A neutral As vacancy (site 3 of 4) in Ga2AlPAs2 (space group P3m1) (48-atom cell, from the pure elements) was studied in LDA (remark: doubtful: it includes the strain energy of another functional's geometry), where its defect formation enthalpy ΔHf equals 3.8 eV.
Within HSE06, a La₂Al₂Ge(100) slab (space group Cmcm) (d_slab = 6.1 Å) is found to have a calculated E_gap of 0.0 eV.
Pb₂MgGeSe₂S₂ (space group C2) was studied in LDA (remark: doubtful: it includes the strain energy of another functional's geometry), where its formation energy from the elements equals -0.7 eV per atom.
an Y₂C electride(101̄1) slab (d_slab = 6.1 Å) was studied in MS-B86bl, where its density of electronic states g(E) within roughly 0.2 eV on either side of the Fermi level equals 1.235 states/eV per atom.
Within N12, the (0001) surface of Y2Pt6P (space group R-3m) (22.7 Å film) (remark: doubtful: it includes the strain energy of another functional's geometry) is found to have a surface formation energy of 1.0 J m-2.
LiPrO₂ (space group P2₁/c) was studied in PBEsol, where its atomic volume equals 12 Å³/atom.
Within HSE06, BaMg2Au (space group R3m) is found to have a calculated E_gap of 0.0 eV.
The (010) surface of Ca2FeReO6 (space group P21/c) (11.1 Å film) was studied in PBEsol (remark: doubtful), where its E_vac − E_CBM equals 4.1 eV.
Within PBEsol, ordered InSe₀.₅S₀.₅ (space group P2/m) is found to have a formation energy from the elements of -0.5 eV per atom.
Within rev-vdW-DF2, a MgPd₆Ga₈(101̄1) slab (space group R3̄) (d_slab = 11.8 Å) is found to have a density of electronic states g(E) within roughly 0.2 eV on either side of the Fermi level of 0.304 states/eV per atom.
a Fe₂CoPtB₂(110) slab (space group Fmm2) (d_slab = 3.7 Å) was studied in r2SCAN, where its surface formation energy equals 2.0 J m-2.
Within r2SCAN, Y₃Pt₂Ni (space group P2₁/m) is found to have a formation energy from the elements of -1.0 eV per atom.
Nb replacing Sc in ScB₄ (space group P4/mbm) (on 1 of 8 sublattice sites) was studied in r2SCAN, where its density of electronic states g(E) within roughly 0.4 eV on either side of the Fermi level equals 0.145 states/eV per atom.
A two-dimensional structure of HfTeSe₄ (space group C2/m) (2-layer) was studied in HSE06+D3 (remark: doubtful: the k-points may have missed a band edge, or a crossing of bands), where its effective mass of electrons equals 0.21 m0.
A (100) film of Ta2NbAl2 (about 14 Å thick (on the ordered crystal's own axes)) was studied in HSE06, where its density of electronic states g(E) within roughly 0.2 eV on either side of the Fermi level equals 0.448 states/eV per atom.
TaNb₃As₄Se₄ (space group C2) was studied in PET-OMat-S (machine-learned potential), where its Voigt–Reuss–Hill shear modulus equals 52.71 GPa, its Young's modulus (Voigt–Reuss–Hill average) equals 135.3 GPa, its largest normal-mode wavenumber at the simulation cell's Brillouin-zone center equals 292.5 cm⁻¹, its Poisson's ratio (Voigt–Reuss–Hill average) equals 0.284, its longitudinal wave velocity of the polycrystalline aggregate equals 4.731 km/s and its shear sound speed (polycrystalline) equals 2.600 km/s.
Hf replacing Nb in NbW₂Ge₂Si₄ (space group Fmm2) (on 1 of 4 sublattice sites) was studied in r2SCAN, where its unit cell dimension a equals 4.620 Å, its unit-cell edge length b equals 4.621 Å, its lattice parameter c equals 24.31 Å, its mean dopant–neighbour distance over the 10 closest atoms equals 2.752 Å and its volume change per atom equals 0.669 %.
a Mo₂RhNi(100) slab (space group I4/mmm) (d_slab = 5.6 Å) was studied in rMS-RPBEl (remark: doubtful: it includes the strain energy of another functional's geometry), where its surface formation energy equals 2.9 J m-2.
SrCaAu₂Ga₂ (space group P3̄m1) was studied in r2SCAN+SOC (remark: doubtful: it includes the strain energy of another functional's geometry), where its formation energy from the elements equals -0.8 eV per atom.
Within PBEsol, the (010) surface of Ca2Ir2InSn3 (space group Cm) (4.3 Å film) is found to have a surface formation energy of 1.1 J m-2.
Within optPBE-vdW, a neutral Pd vacancy (next to 1 Al, 7 Au and 5 Pd) in Pd₆Au₅Al (space group Immm) (supercell size: 24 atoms, reference: pure elements) (remark: doubtful: it includes the strain energy of another functional's geometry) is found to have a defect formation enthalpy ΔHf of 0.6 eV.
a TaMoAs₂(101̄0) slab (space group P3̄m1) (d_slab = 11.5 Å) was studied in r2SCAN, where its surface formation energy equals 1.4 J m-2.
Within PBEsol, Ni replacing Co in Ta₉Co₂S₆ (space group P6̄2m) (on 1 of 4 sublattice sites) is found to have a substitutional energy of 0.0 eV.
Mg replacing Li in LiO (space group P4₂/mnm) (on 1 of 16 sublattice sites) was studied in r2SCAN, where its substitutional energy equals -1.2 eV.